ωB97M-V/SMD//B3LYP-D4 gives the breaking of the Si-N bond of the SiN_x model cluster Si(NHSiH<sub>3</sub>)<sub>2</sub>(NH<sub>2</sub>)-NH<sub>2</sub> by the HF/H<sub>3</sub>O⁺ pair in water (3 additional explicit water molecules, 1 M preassociated etchant, associative pathway) (remark: this method missed its lab check; in ωB97M-V/SMD it lies below a neighboring minimum, so is no barrier from that side) a Gibbs free energy change from the isolated reactants to the second transition state (involving 2 H transfers) at 25 °C of -58.5 kJ/mol.
optB86b-vdW on r2SCAN geometries predicts that Ag<sub>Ir</sub> in Ir (Fm-3m, no. 225) (remark: not checked against measurements) has a heat of solution of Ag from bulk silver of 1.44 eV.
r2SCAN+rVV10 gives SiMe3(NHSiMe3) adsorbed on hydroxylated monoclinic HfO2(-111), with 2.3 terminal OH and 2.3 bridging OH per nm² (coverage 0.76 per nm², intact) a shortest bond from adsorbate N to surface Hf of 2.46 Å, a min. d(H···O), H-bond with the adsorbed molecule's N-H as the donor of 2.00 Å, a largest-magnitude change in Si-N bond length on adsorption (signed) of 0.082 Å, a largest-magnitude change in N-H bond length on adsorption (signed) of 0.027 Å and a largest-magnitude change in Si-C bond length on adsorption (signed) of 0.010 Å.
harmonic transition-state theory on r2SCAN+rVV10//rev-vdW-DF2 gives the bond scission of adsorbed Al(CH<sub>3</sub>O)I that gives AlI* and CH<sub>3</sub>O* on the Al-terminated (110) surface of Al<sub>3</sub>Ta (remark: the same calculation in rev-vdW-DF2 missed its lab check on barriers; the saddle has no imaginary mode on a rigid slab) a base-10 logarithm of the forward reaction rate constant in s⁻¹ at 200 °C of 4.5, a base-10 logarithm of the forward reaction rate constant in s⁻¹ at 300 °C of 5.9 and a base-10 logarithm of the forward reaction rate constant in s⁻¹ at 400 °C of 6.9.
RPBE on PBEsol geometries predicts that Sc solute substituting for Mo at the edge dislocation with Burgers vector 1/2⟨111⟩ in Mo (Im-3m, no. 229) (Burgers vector b = 1/2⟨111⟩, ξ = ⟨112⟩, glide on (110), linear defect density of 1 per 7.7 Å) (remark: the same calculation in r2SCAN missed its lab check in other metals) has a binding energy to the dislocation (positive = attractive) of 0.84 eV.
HSE06 ΔSCF on r2SCAN geometries predicts that the C<sub>O</sub>–H<sub>i</sub> complex in HfZrO<sub>4</sub> (Pc, no. 7) (polar orthorhombic phase, Hf and Zr in alternate (001) planes, charge -1, on the O site with 2 Hf at 2.12 to 2.24 Å and 2 Zr at 2.15 to 2.26 Å, atom: C with 1 H at 1.10 Å, 2 Hf at 2.18 to 2.20 Å, 2 Zr at 2.20 to 2.22 Å and 6 O at 2.62 to 2.82 Å, part of the defect) (remark: such values missed their lab check) has a C 1s core-level binding energy shift relative to substitutional C on the O site in charge state -2 of 1.13 eV.
r2SCAN+rVV10 gives wurtzite AlN with In on 33.3% of the cation sites ((0001) film at 0% biaxial strain, one quasi-random Al32In16N48 cell) a (Z*<sub>11</sub> + Z*<sub>22</sub>)/2 of Al, mean, with axis 3 along c of 2.58 e, a mean transverse (Born) effective charge Z*<sub>T</sub> of Al for displacement and polarization along c of 2.70 e, a (Z*<sub>11</sub> + Z*<sub>22</sub>)/2 of In, mean, with axis 3 along c of 2.70 e, a mean transverse (Born) effective charge Z*<sub>T</sub> of In for displacement and polarization along c of 2.89 e, a (Z*<sub>11</sub> + Z*<sub>22</sub>)/2 of N, mean, with axis 3 along c of -2.62 e and a mean transverse (Born) effective charge Z*<sub>T</sub> of N for displacement and polarization along c of -2.77 e.
RPBE + transition-state theory with r2SCAN vibrations gives Si<sub>i</sub> in HfSi (Pnma, no. 62) (remark: the same calculation in r2SCAN missed its lab check on diffusion in compounds) a log10 D<sub>d</sub> ∥ a (defect diffusivity in cm²/s, T = 300 °C) of -10.3.